First-principles data

MgMn3C (magnesium manganese carbide) in P4mm, No. 99 by r²SCAN => Bader volume averaged over Mg sites 6.1 Å³, Bader volume averaged over Mn sites 16.3 Å³, Bader volume averaged over C sites 11.9 Å³
CrSbS3 in P21/m by r²SCAN+rVV10 shifted to the HSE06 gap => RI at 589 nm (32° from the c axis) 3.59, refractive index for 589 nm light polarised at an angle of 31° to the a-axis 3.69, refractive index at 589 nm for light polarized along b 3.72